Computed values

crystal	space group	lab value	functional	result
sodium lithium vanadium chloride NaLiV2Cl6	P312	-	r²SCAN+U	maximum on-site magnetic moment 2.52 μ_B; magnetization 0.00 T; FM stabilisation energy against the most favourable competing order -13.2 meV per magnetic atom
intermetallic Cs2HgSn	Cmcm	-	HSE06 with spin-orbit coupling	computed electronic band gap 0.67 eV
CsCl-type CsI	Pm-3m	band gap = 6.3 eV (B2 (CsCl-type))	hybrid DFT (HSE06)	computed smallest valence-to-conduction band separation at the same k-point 5.05 eV
Li3TeI	P2_1/m	-	r²SCAN+rVV10	formation energy per atom -1.22 eV per atom